[rev-vdW-DF2//r2SCAN+rVV10] hydroxylated α-quartz SiO2(10-10) with 7.6 vicinal silanols nm⁻², etch step (*O)2SiF2 + Cl2(g) → (*O)SiClF2 + *OCl (Cl2 breaking the Si-O back bond; once the site has reacted with 1 HF), 1.31 nm² supercell (remark: not checked against measurements): adsorption energy of the pre-reaction complex (negative if exothermic) = -0.34 eV, ΔE (separated reactants → product) = 1.94 eV, energy change on forming the product from the separated reactants at the most favourable site identified = 1.59 eV
[RPBE//r2SCAN+rVV10] bare Ni(100) surface, etch step HF(g) → F (on 2 Ni) + H (on 2 Ni) (HF breaking its H-F bond), surface unit cell of 0.96 nm² (remark: not checked against measurements): adsorption energy of the unreacted molecule (negative = exothermic) = 0.23 eV, ΔE_rxn (separated reactants → product) = -0.39 eV
[RPBE//r2SCAN+rVV10] bare α-Al2O3(1-102), etch step CF3I(g) → CF3 (on 1 Al and 1 O) + I (on 2 Al) (CF3I breaking its C-I bond), 1.22 nm² cell (remark: not checked against measurements): adsorption energy of the pre-reaction complex (negative if exothermic) = 0.20 eV, ΔE (separated reactants → product) = -0.74 eV
[r2SCAN+rVV10] β-Si3N4(0001) with 6.0 F and 6.0 NH per nm², ligand transfer F* + AlCl(CH3)2 → CH3* + AlFCl(CH3), which hands CH3 to a top Si atom (originally bonded to 3 N and 1 F), 1.50 nm² cell (remark: not checked against measurements): adsorption energy of the unreacted molecule (negative = exothermic) = -0.90 eV, energy of the separated products relative to the separated reactants = -0.22 eV, energy of the adsorbed product state with respect to the separated reactants = -0.78 eV, energy change on desorption of the gaseous product = 0.56 eV
[r2SCAN+rVV10] hydroxylated monoclinic HfO2(001), with 7.6 bridging OH per nm², reaction O-Zr(C5H5)(NMe2)2* + H2O → O-Zr(C5H5)(NMe2)(OH)* + HNMe2 (co-reactant's ligand exchange; following O-H* + ZrCp(NMe2)3 → O-Zr(C5H5)(NMe2)2* + HNMe2; the grafted Zr is bonded to two O and one OH of the surface), 1.06 nm² cell (remark: not checked against measurements): energy of adsorption of the unreacted species (exothermic taken as negative) = -1.00 eV, E_rxn (non-interacting reactants to non-interacting products) = -0.41 eV, overall reaction energy at the most favourable site found (isolated reactants → isolated products) = -1.25 eV, pre-desorption reaction energy E_rxn (vs. separated reactants) = -1.27 eV, energy required to desorb the gaseous product = 0.86 eV
[r2SCAN+rVV10] H-covered Ge(001)-2×1, reaction GeH3(g) + H* → GeH4(g) (abstraction by a radical) at a surface Ge atom, 2.56 nm² cell (remark: not checked against measurements): precursor-state adsorption energy before reaction (negative = bound) = -0.18 eV, reaction energy with both reactants and products at infinite separation = -0.58 eV, pre-desorption reaction energy, from separated reactants to adsorbed products = -0.81 eV, ΔE_des of the gaseous product = 0.23 eV
[HSE06-D3(BJ)//r2SCAN+rVV10] adsorbate-free InP(110), etch step CF4(g) → CF3 (on 1 P) + F (on 1 In) (CF4 breaking its C-F bond), surface unit cell of 1.47 nm² (remark: not checked against measurements): adsorption energy of the unreacted molecule (negative = exothermic) = -0.19 eV, ΔE_rxn (separated reactants → product) = -0.35 eV
[rev-vdW-DF2//r2SCAN+rVV10] Si(100)-(2×1):Br with one Br on each dimer atom, etch step (*Si)2(*SiBr)SiBr + H(g) → (*Si)(*SiBr)SiHBr + *Si• (H• breaking the Si-Si back bond), surface unit cell of 1.18 nm² (remark: not checked against measurements): adsorption energy of the unreacted molecule (negative = exothermic) = -0.08 eV, ΔE_rxn (separated reactants → product) = -0.89 eV
[r2SCAN+rVV10] clean TiO2-terminated (001) surface of tetragonal SrTiO3, etch step *TiCl + HCl(g) → *TiCl-Cl + H (on 1 O) (HCl splitting its H-Cl bond; once the site has reacted with 1 HCl), surface unit cell of 1.21 nm² (remark: not checked against measurements): adsorption energy of the unreacted molecule (negative = exothermic) = -0.91 eV
[rev-vdW-DF2//r2SCAN+rVV10] clean AlN(000-1)-2×2 with Al adatoms, reaction Al(CH3)3(g) → Al(CH3)2* + CH3* (dissociative adsorption; Al(CH3)2 goes to the N rest atom and CH3 to the Al adatom) at an adatom and the nearest rest atom (bare Al and bare N), 1.00 nm² cell (remark: not checked against measurements): precursor-state adsorption energy before reaction (negative = bound) = -3.13 eV
[RPBE//r2SCAN+rVV10] Si0.5Ge0.5(100)-(2×1), with one Cl on each dimer atom, etch step (*Ge)(*Si)(*SiCl)GeCl + Cl(g) → (*Si)(*SiCl)GeCl2 + *Ge• (Cl• breaking the Ge-Ge back bond), at a site where one Ge atom starts bonded to Cl at 2.16, Si at 2.41, Si at 2.47, Ge at 2.44 Å, 1.22 nm² cell (remark: not checked against measurements; one random arrangement of the alloy; without the halogen atom's spin-orbit coupling): adsorption energy of the unreacted molecule (negative = exothermic) = -0.12 eV
[ωB97M-V//r2SCAN+rVV10 with a CCSD(T) cluster correction] otherwise H-covered 4H-SiC(0001), reaction H(g) + Cl* → HCl(g) (abstraction by a radical) at a surface Si atom, with an H-terminated Si neighbour, 0.98 nm² supercell (remark: not checked against measurements): precursor-state adsorption energy before reaction (negative = bound) = -0.01 eV, reaction energy with both reactants and products at infinite separation = 0.37 eV, pre-desorption reaction energy, from separated reactants to adsorbed products = 0.23 eV, ΔE_des of the gaseous product = 0.14 eV
[rev-vdW-DF2//r2SCAN+rVV10] surface-fluorinated β-Ga2O3(010), 11.6 F nm⁻², ligand transfer F* + SiBr(CH3)3 → Br* + SiF(CH3)3, which hands Br to a top Ga atom (originally bonded to 3 F and 2 O), surface unit cell of 1.37 nm² (remark: not checked against measurements; the surface is metastable, as it has a lower form): adsorption energy of the unreacted molecule (negative = exothermic) = -0.87 eV, energy of the adsorbed product state with respect to the separated reactants = -1.22 eV, ΔE_rxn (separated reactants → separated products, lowest-energy surface configuration found) = -0.98 eV
[RPBE//r2SCAN+rVV10] LiF(100), ligand transfer F* + TaCl5 → Cl* + TaFCl4, which hands Cl to a top Li atom (originally bonded to 5 F), 1.18 nm² cell (remark: not checked against measurements): adsorption energy of the unreacted molecule (negative = exothermic) = -0.09 eV, energy of the separated products relative to the separated reactants = 0.14 eV, energy of the adsorbed product state with respect to the separated reactants = 0.31 eV, energy change on desorption of the gaseous product = -0.17 eV
[r2SCAN+rVV10] adsorbate-free GaAs(110), reaction AsH3(g) → AsH2* + H* (dissociative adsorption; AsH2 goes to the Ga atom and H to the Bi atom) at two bonded surface atoms (bare Ga and bare Bi), surface cell area 1.35 nm² (remark: not checked against measurements): precursor-state adsorption energy before reaction (negative = bound) = -0.65 eV, reaction energy ΔE, separated reactants → product = -0.10 eV
[rev-vdW-DF2//r2SCAN+rVV10] InF3(01-12) surface, ligand transfer F* + AlCl(CH3)2 → Cl* + AlF(CH3)2, which hands Cl to a top In atom (originally bonded to 6 F; already with 1 Cl in place of as many F), surface unit cell of 1.17 nm² (remark: not checked against measurements): adsorption energy of the unreacted molecule (negative = exothermic) = -1.94 eV